Cd2Hg4Se3Te3 (space group Cm), neutral vacant Te site (next to 1 Cd and 3 Hg), 36-atom cell, from the pure elements; PBEsol; formation energy: 1.5 eV
SrCaMgAsSb(110) surface (space group Cmc2_1), 8.7 Å film; r2SCAN; electron affinity: 2.1 eV
ZrIr2 (space group I41/amd); HISS; density of states within about 0.4 eV of the Fermi level: 0.428 states/eV per atom
Li2MgGeS4 (space group I-4); HSE06; theoretical widest gap near the Fermi level: 4.089 eV; theoretical gap between filled and empty levels: 4.089 eV
CaFeCoC2 (calcium iron cobalt carbide) (space group I-4m2); MACE-MPA-0 (machine-learned potential); shear modulus (Hill average): 65.80 GPa; Young's modulus (Hill average): 164.2 GPa; elastic constant C11: 261.4 GPa; elastic constant C12: 58.27 GPa; elastic constant C13: 62.06 GPa; elastic constant C33: 134.1 GPa
LuCu2Si2 (space group I4/mmm), (100) surface, 5.8 Å film; r2SCAN; work function: 4.4 eV
ordered Sn0.0625Ge0.0625Si0.875 (space group I-4m2), neutral vacant Si site (next to 4 Si), 32-atom cell, from the pure elements; HSE06 (remark: doubtful: it includes the strain energy of another functional's geometry); formation energy: 4.1 eV
ScInAl2N4 (space group C2/m); HSE06; theoretical band gap: 3.2 eV
NpOSe(100) surface (space group P4/nmm), 3.8 Å film; PBEsol+SOC (remark: doubtful); work function: 4.8 eV
Sc3InAl3N7 (scandium indium aluminum nitride) (space group Cm), Pb atom occupying a Sc lattice site (site 3 of 3), 1 in 9; vdW-DF2 (remark: doubtful: it includes the strain energy of another functional's geometry); substitution energy: 7.8 eV
TiSi4C5 (space group Imm2), N substituting for C (next to 4 Si), 1 in 25; HSE06; substitution energy: -0.7 eV
MAX-phase Mo2GaC, Mn atom occupying a Mo lattice site, 1 in 16; r2SCAN; substitution energy: -0.2 eV
ordered Si0.5Ge0.5 (space group P-4m2), Sb atom occupying a Ge lattice site (next to 4 Si), 1 in 32; PBEsol (remark: doubtful); substitution energy: 0.8 eV
americium oxychloride (space group P4/nmm); OFR2; largest spin moment on one atom: 5.991 μB
SnPt3S8 (tin platinum sulfide) (space group P2/m), sheet, 1 layer; HSE06+D3; theoretical smallest direct gap: 2.491 eV
Cs2AcYS4 (cesium actinium yttrium sulfide) (space group P2/m), As atom occupying a S lattice site (next to 2 Ac and 1 Y), 1 in 16; DSH (remark: doubtful); theoretical widest gap near the Fermi level: 1.916 eV
La2ZnSi (lanthanum zinc silicide) (space group P2_1/m), (010) facet, 4.1 Å film; PBEsol; density of states within about 0.2 eV of the Fermi level: 1.178 states/eV per atom
Fe-Zn compound Fe4Zn3 (space group I4/mmm), (101) facet, 8.6 Å film; PBEsol; magnetic moment: 1.3 μB/atom
Pd-Au-Ag compound Pd2Au5Ag (space group Pbam), neutral vacant Au site (site 2 of 3), 32-atom cell, from the pure elements; BEEF-vdW (remark: doubtful: it includes the strain energy of another functional's geometry); formation energy: 0.7 eV
Bi2Sb2S3Se3 (space group Pmc2_1), sheet, 2 layers; HSE06+D3(BJ) (remark: doubtful); ionization potential: 5.8 eV
Cr4AgZnSe8 (chromium silver zinc selenide) (space group F-43m); r2SCAN; magnetic moment: 0.8 μB/atom
Heusler V3Al(110) surface, 4.2 Å film; MS-PBEl (remark: doubtful: it includes the strain energy of another functional's geometry); surface energy: 2.3 J/m2
Ru-Ni-Cu compound Ru2Ni3Cu2 (space group R3m), (11-20) facet, 5.2 Å film; PBEsol; density of states within about 0.2 eV of the Fermi level: 1.383 states/eV per atom; spin polarisation near the Fermi level: -40.32 %; largest spin moment on one atom: 0.621 μB
Hf-Nb-Ru compound Hf5NbRu4 (space group P4/mmm), (101) facet, 12.6 Å film; HSE06; density of states within about 0.2 eV of the Fermi level: 0.334 states/eV per atom